Computed values

| Formula | Symmetry | System | Theory | Remark | Result |
|---|---|---|---|---|---|
| H at an interstitial site in amorphous In-W oxide (In:W = 14:1 at. ratio) | - | EF at CBM, ½H2 as reference state, 156-atom structure no. 1 | DFT-r2SCAN | a learned potential made the glass; not checked against measurements | E_f at the most stable site (q = +1) -1.58 eV; energy of formation at the most favourable site (charge -1, only the hydride included at -1) 1.15 eV |
| the reaction WCl5* + SiI3* → WCl4* + SiClI3* on Si-terminated tetragonal WSi2(112) | - | - | rev-vdW-DF2 | a much lower path may exist; a reactant or product has no intact minimum; further bonds break past the saddle | dTS(W-Cl), breaking bond 2.66 Å; Cl-Si bond length in the transition state (forming bond) 3.08 Å; modulus of the imaginary harmonic frequency of the transition structure on a rigid slab 69 cm⁻¹; net Bader charge of the adsorbate at the transition state -2.37 e; zero-point vibrational energy correction to the forward reaction barrier -0.02 eV |
| AlZr | #63 | 0.2 atomic percent excess aluminum | RPBE + transition-state theory with r2SCAN vibrations | the same calculation in r2SCAN missed its lab check on diffusion in compounds; a lower path may exist | Ea of the net-transport (non-tracer) diffusivity of Zr along a at 300 °C 3.52 eV; log10 of the mass-transport (non-tracer) diffusion coefficient of Zr along the a axis in cm²/s at 100 °C -50.1; log10 of the mass-transport (non-tracer) diffusion coefficient of Zr along the a axis in cm²/s at 300 °C -33.6; log10 of the mass-transport (non-tracer) diffusion coefficient of Zr along the a axis in cm²/s at 400 °C -29.0 |
| CH2CO adsorbate on Ru(10-15) | - | - | optB88-vdW//rev-vdW-DF2 | the same calculation in rev-vdW-DF2 missed its lab check | surface binding energy of the adsorbate, Eb (negative if bound) -2.29 eV; ΔE_form with CH4, H2O and H2 gases as the energy reference 1.49 eV |
| decomposition of surface-bound AlH2F to surface-bound AlHF and hydrogen adatom on Rh(111) | - | - | harmonic transition-state theory on RPBE//rev-vdW-DF2 | - | log10 of the reaction probability per incident gas molecule at 300 °C 0.0 |
| gas-phase protolysis Ni(CH2CHCH2)Cp + N2H4 → Ni(CH2CHCH2)(NH2NH) + CpH | - | - | PBE0-D3(BJ)//ωB97X-D3(BJ) | the same calculation in ωB97M-V missed its lab check on transition metals' reaction enthalpies | 298 K reaction enthalpy 79.2 kJ/mol |
| bare α-quartz SiO2(0001), closed by siloxane bridges | - | band of the N-C stretch of CH2 bonded to C and N (mixed with the N-C stretch of CH3 bonded to N; skeletal bend at Hf bonded to three N and O; 3 modes per cell) at the reacting site after the step Hf(NEtMe)4 → Hf(NEtMe)3* + NEtMe*, simulation cell of 1.4 nm² | r2SCAN+rVV10 | not checked against measurements; the product may have lower forms | surface-normal component of the infrared intensity per cell 22 km/mol |
| GaP | - | vacancy on the P sublattice, net charge +3 per defect, number density 1 x 10^20/cm^3, scattering by free charge carriers excluded | PBEsol (partly with r2SCAN force constants) + T-matrix and Boltzmann transport | the same calculation in r2SCAN missed its lab check on dopants that give free carriers; the defect's scattering is probably a little low; a lower structure may have been missed; this charge state may not be the stable one | κ_lat(200 K) 34.3 W/(m·K); κ_lat(400 K) 20.3 W/(m·K); κ_lat(600 K) 15.0 W/(m·K) |
| the gas-phase dissociative ionization e⁻ + Ga(NCO)2 → Ga(NCO)⁺ + NCO + 2 e⁻ | - | - | r2SCAN-D4//ωB97X-D3(BJ) | not checked against measurements | thermodynamic threshold (T = 0 K) 11.85 eV |
| cyclo[CH(SiI3)CHCHCHCH](ads) → cyclo[CH(SiI2)CHCHCHCH](ads) + I(ads) over Si-terminated NiSi2 (111) | - | - | harmonic transition-state theory on r2SCAN+rVV10//rev-vdW-DF2 | the same calculation in rev-vdW-DF2 missed its lab check on barriers | log10(k1/s⁻¹), forward step, T = 200 °C 3.3; log10(k1/s⁻¹), forward step, T = 300 °C 5.0; log10(k1/s⁻¹), forward step, T = 400 °C 6.2; log10(k_rev/s⁻¹) at 300 °C, per site at unit coverages -4.8; log10 of the reaction probability per incident gas molecule at 300 °C -0.1 |
| magnesium- and tantalum-codoped wurtzite GaN, with 33.3% and 16.7% of cation sites occupied, respectively | - | cell and ions relaxed to zero stress, single Ga24Mg16Ta8N48 SQS cell | r2SCAN+rVV10 | - | density 5.911 g cm⁻³; effective frequency of polar phonons polarised perpendicular to c 519 cm⁻¹; effective polar phonon frequency (∥ c) 471 cm⁻¹ |
| first transition state in the aqueous cleavage of the Si-As bond of Si(OH)3-AsH2 (a cluster model of arsenic-doped silicon) by water | - | 3 further explicit waters, in pure water, associative path; at this point: Si-O forms | ωB97M-V/SMD//B3LYP-D4 | - | WBI(Si–As_leaving) 0.90; IAO charge on the central Si atom 1.59 e; IAO partial charge of the leaving arsenic atom -0.12 e; Wiberg bond order of the Si–O bond being formed 0.20 |
| graphene-supported Bi_5 cluster | - | energetically preferred flat adsorption geometry | r2SCAN+rVV10 | the program warned about an electronic state | minimum Bi–Bi distance within the cluster 2.82 Å; shortest distance to a surface C atom 3.67 Å; cluster charge by Bader (QTAIM) partitioning 0.09 e; cluster-projected net spin moment, Hirshfeld scheme 1.0 μ_B; cluster–support adhesion energy, E_adh (gas-phase cluster fixed in the adsorbed geometry as reference, positive for binding) 0.85 eV |
| surface reaction CH2CNH* → CH2CN* + H* on the Ni-terminated δ-Ni2Si(100) surface (axes b < a < c) | - | - | harmonic transition-state theory on r2SCAN+rVV10//rev-vdW-DF2 | the same calculation in rev-vdW-DF2 missed its lab check on barriers | log10(k1/s⁻¹), forward step, T = 200 °C 3.2; log10(k1/s⁻¹), forward step, T = 300 °C 5.1; log10(k1/s⁻¹), forward step, T = 400 °C 6.5; log10(k_rev/s⁻¹) at 300 °C, per site at unit coverages 3.6; log10 of the reaction probability per incident gas molecule at 300 °C 0.0 |
| Cs adatom on free-standing 1L 1H-WSe2 with one V_W point defect | - | - | HSE06+rVV10 on r2SCAN+rVV10 geometries | the same calculation in r2SCAN+rVV10 missed its lab check | depth of the deepest binding site below the free-atom energy (positive if bound) 3.23 eV; ETS (through-sheet penetration, free atom = 0) 1.28 eV; ΔE at the most stable site, relative to an adatom on the defect-free sheet -1.81 eV; energy relative to an adatom on the pristine sheet at the transition state for passing through 2.70 eV |
| Pca2_1 ZrO2 (111) slab in vacuum (5 cation layers) | - | polarized along c, with F⁻ adsorbates on the positive surface and fluorine substituted for oxygen on the negative, each at a coverage of 1 per 46 Å² | r2SCAN+rVV10 | the same calculation in HSE06 missed its lab check; the k-mesh can miss a band edge | ionisation energy from the bulk band edge (polarisation's positive face) 7.54 eV; ionisation energy from the bulk band edge (polarisation's negative face) 7.19 eV |